First-principles data

## α-quartz silicon dioxide in P3₂21, As replacing Si paired with Zr replacing Si, charge 0, spin 1/2, about C1 symmetry, nucleus: O with 2 Si at 1.62 to 1.63 Å, 4.22 Å from the atom with the most spin
r2SCAN on HSE06 geometries results
remark: this charge is never the stable one; in a test radical the isotropic part was over 25% off the all-electron value
Fermi contact hyperfine coupling a_iso of ¹⁷O: -4.74 MHz
uniaxial hyperfine constant b of the oxygen-17 nucleus (A∥ = a + 2b): -3.08 MHz

## InMe3 adsorbed on fluorinated α-Al2O3(0001), with 5.1 terminal F and 5.1 bridging F per nm², coverage 0.73 per nm², reacted: split into InC2H6 (on F) and CH3 (on Al), 1 In-C bond opened
RPBE-D3//r2SCAN+rVV10 results
remark: not checked against measurements; other products may be lower
reactive adsorption energy from the gas (negative if exothermic): -1.78 eV

## SiH₂Cl₂/Si-terminated TaSi₂(10-12) with an I precoverage of 6.5 nm⁻², 1.53 nm² cell
rev-vdW-DF2 results
remark: the surface itself rearranges; an adsorbed state may be short-lived; it may split as it lands; the search may have missed a lower arrangement of the layer
Cl–Si bond distance in the adsorbate: 2.06 Å
Si–H bond distance in the adsorbate: 1.48 Å

## magnesium aluminum oxide spinel, Ru replacing Mg
r²SCAN results
distance between Ru and its nearest neighbor O in the -1 charge state: 2.13 Å
magnitude of the Ru displacement from its lattice site for defect charge -1: 0.01 Å
distance between Ru and its nearest neighbor O in the -2 charge state: 1.97 Å
magnitude of the Ru displacement from its lattice site for defect charge -2: 0.72 Å

## reaction Al(N(CH3)2)3* → Al(N(CH3)2)2* + N(CH3)2* on Al/Ni-terminated NiAl(110) precovered with 4.3 N(CH3)2 per nm², 1.64 nm² cell
RPBE//rev-vdW-DF2 results
remark: the barrier may be far too high, as the path may not begin at the reactant's lowest pose; the saddle has no imaginary mode on a rigid slab; the layer rearranges into a higher form than its reference, and a lower one may exist; the search may have missed a lower arrangement of the layer; it binds differently on the clean surface
transition-state energy relative to that on the clean surface, both referenced to the gas phase: 6.03 eV

## outward diffusion of S at the Ti(0001) surface, 1.9 S atoms/nm², from its most stable site up to 2.15 Å deep to that on the surface
rev-vdW-DF2 results
remark: not checked against measurements; magnetic, but relaxed without spin; a whole plane shifted sideways, so it may depend on the slab's size; rough, as the saddle is mainly a motion of other atoms
zero-point vibrational energy (ZPVE) correction to the barrier height: -0.02 eV
rate prefactor ν at 300 °C: 7.2e+12 s⁻¹

## aqueous cleavage of the Si-H bond of SiH2(NH2)-H (a cluster model of hydrogen-rich nitride or polysilazane) by HF, 3 further explicit waters, etchant at 1 mol/L, associative path
r2SCAN-D4/SMD//B3LYP-D4 results
remark: this method missed its lab check; probably overstates the barrier, as another protonated group would leave first
ΔG‡(25 °C, largest rise from reactants or any earlier minimum): 78.7 kJ/mol
log₁₀(k_TST/s⁻¹) per bond (25 °C, [etchant] = 1 M): -1.0

## Ge-Si bond breaking by NH₂O⁻(aq) in SiGe modeled as a Ge(SiH₃)₃-SiH₃ cluster, 3 further explicit waters, etchant at 1 mol/L, direct path with no adduct
ωB97M-V/C-PCM//B3LYP-D4 results
remark: this method missed its lab check; rough, as its top isn't a saddle; ωB97M-V's barriers for Ge and SiGe are far above those from measured etch rates
ΔG‡(25 °C, largest rise from reactants or any earlier minimum): 132.5 kJ/mol
log₁₀(k_TST/s⁻¹) per bond (25 °C, [etchant] = 1 M): -10.4

## 4H-silicon carbide, Ga replacing Si paired with S replacing C, 4H polytype, charge 0, spin 1/2, on the hexagonal site of C and the hexagonal site of Si, about C1 symmetry, nucleus: Ga with 3 C at 1.94 to 1.95 Å and 1 S at 2.28 Å, part of the defect, 3.63 Å from the atom with the most spin
r2SCAN on HSE06 geometries results
remark: may not be the lowest state of this charge; the cell is far too small for this state; sensitive to the k-mesh; rough, as it's sensitive to the k-mesh; the isotropic part lacks core polarization; in a test radical the isotropic part was over 25% off the all-electron value
⁶⁹Ga isotropic hyperfine coupling: 4.25 MHz
anisotropic part (A∥ − a_iso)/2 of the ⁶⁹Ga hyperfine interaction: -0.22 MHz

## amorphous In-Ga mixed oxide with a molar In-to-Ga ratio of 1:1, O atom (bonded to 3 Ga; 3.03 Å from the defect) at an O vacancy with one H 3.2 Å away (charge -1; as H on metal; the missing O was bonded to 3 In and 1 Ga; the metals nearest to the vacant site are Ga at 1.7 Å, In at 1.8 Å, In at 2.5 Å, Ga at 3.6 Å and Ga at 3.7 Å)
r²SCAN results
remark: such values missed their lab check; a learned potential made the glass; metals trap two of the electrons, and in HSE06 such forms are almost never as stable as charge +1
¹⁷O quadrupole coupling C_Q (eQV_zz/h): 5.60 MHz
η (EFG): 0.49

## amorphous In-Zn mixed oxide with a molar In-to-Zn ratio of 1:5, Zn atom (with a share of the trapped electrons; neighbours O at 1.94, 1.97 and 2.01 Å; nearest metal In at 2.50 Å; 3.86 Å from the defect) at interstitial H (charge -1; as a hydroxyl; nearest metals Zn at 2.5 Å, Zn at 2.6 Å, Zn at 2.6 Å, Zn at 2.7 Å and In at 2.7 Å)
HSE06 ΔSCF on r2SCAN geometries results
remark: not checked against measurements; a learned potential made the glass; it may ionize in a larger cell; metals trap two of the electrons, and in HSE06 such forms are almost never as stable as charge +1; includes a lasting rearrangement of the glass; without the cell's charged background, about 0.2 eV higher per unit of positive charge
Zn 2p BE shift vs. mean Zn BE of the defect-free film: -0.20 eV

## product complex of the vapor-phase ligand redistribution TaH₂(CH₃O)₃ + AlH₃ → TaH₃(CH₃O)₂ + AlH₂(CH₃O), singlet
r2SCAN-D4//ωB97X-D3(BJ) results
remark: not checked against measurements
relative enthalpy at 298 K (vs. separated reactants): -164.2 kJ/mol

## bare θ-TaN(0001), ending in Ta, ordered monolayer of the phosphonic acid C6H7O3P (R-PO(OH)2 → RPO3H* + ½ H2, R = phenyl)
optB88-vdW on rev-vdW-DF2 geometries results
remark: not checked against measurements; the uncoated surface has a lower, rebuilt form; a small difference, which magnifies errors; at one density or more, a packing with broken molecules is lower, so the layer may not last; at one density or more, not every molecule is bonded to the surface; at one density or more, a ring has leant over, and binds through its carbons; at one density or more, a proton has passed between the heads, so the equation gives their average form
grafting energy per additional molecule between grafting densities of 3.84 and 4.48 nm⁻² (negative = favourable): -3.8 eV

## wurtzite GaN co-doped with Sr (25% of cation sites) and Si (25% of cation sites), stress-free, one quasi-random Ga24Sr12Si12N48 cell
r2SCAN+rVV10 results
average volume per cation: 25.44 Å³
c/a ratio: 1.576
average internal structural parameter u: 0.3849

## interstitial O near the interface of amorphous HfO2 on monolayer MoS2, 0.1 Å into the monolayer MoS2 from interface 2, bonded to 3 Hf at charge +2, bonded to 3 Hf at charge -2
HSE06+D3(BJ) results
remark: one site in one model; a metastable level; includes a wider rearrangement of the stack; the defect moves or rebonds away from this site; this method missed its lab check
(+2/+1) charge transition level above the VBM of monolayer MoS₂: 1.12 eV
E_C − ε(+2/+1) for monolayer MoS₂: 1.00 eV
Fermi level above the amorphous HfO₂ VBM at which charge states +2 and +1 have equal formation energy: 2.02 eV
(+2/+1) charge transition level below the CBM of amorphous HfO₂: 3.53 eV
(+1/0) charge transition level above the VBM of monolayer MoS₂: 0.11 eV
E_C − ε(+1/0) for monolayer MoS₂: 2.01 eV

## decomposition of SiH₃Cl* to SiH₂Cl* + H* on Ni/Si-terminated NiSi(111) preloaded with 1.9 (EtCp)/nm², 1.54 nm² cell
rev-vdW-DF2 results
remark: this method missed its lab check on clean surfaces' barriers; an adsorbed state may be short-lived; no saddle, as the path falls straight to the products
maximum energy along the proposed reaction path, relative to the adsorbed reactant: 0.18 eV